DFT results

[a mean-field microkinetic model on r2SCAN+rVV10//rev-vdW-DF2 (worse than guessing on published processes)] Ir thermal ALD on Ir(111) with Ir(CH2CHCH2)3 as the precursor and (CH3)2NNH2 as the co-reactant, doses: 10 Pa for 2 s then 100 Pa for 10 s, with 5 s purges (remark: this model missed its lab check; the precursor already loosens a ligand as it lands; the model has no sink for the precursor's carbon, so any that stays limits growth; self-limited growth, with solid C favoured): net growth per cycle (GPC) of Ir at 300 °C = 2.6 atoms/nm²